Calculated properties

When the reaction Cu(iPr-amd)* → Cu(CH3CH(CH2)NC(CH3)NCH(CH3)CH3)* + H* on Al-terminated θ-CuAl2(001) precovered with 16.4 H per nm² (1.83 nm² cell, iPr-amd: N,N'-diisopropylacetamidinate) is calculated with rev-vdW-DF2 (remark: the surface itself rearranges; the layer rearranges into a higher form than its reference, and a lower one may exist; may include a further rebuilding of the surface), the C-H distance in the transition state (breaking bond) is 1.60 Å, the magnitude of the transition state's imaginary frequency (rigid slab) is 1060 cm-1, the net Bader charge on the adsorbate in the transition state is -1.19 e and the zero-point correction to the forward barrier is -0.17 eV.

When Si on N's site next to Ti on Si's site in beta-Si3N4 (space group P63/m) (charge +3, spin 1, on the N site with 3 Si at a mean 1.74 Å, about Cs symmetry, nucleus: N with 3 Si at 1.74 to 1.78 Å and 1 Ti at 2.59 Å, 2.59 Å from the atom with the most spin, mean of 2 alike) is calculated with PBEsol on HSE06 geometries, the isotropic ¹⁴N hyperfine coupling a is 2.64 MHz, the axial ¹⁴N hyperfine coupling b (A∥ = a + 2b) is 0.39 MHz, the quadrupole coupling eQVzz/h of ¹⁴N is -1.52 MHz and the net spin on the atom (in its Voronoi cell) is 0.020 electrons.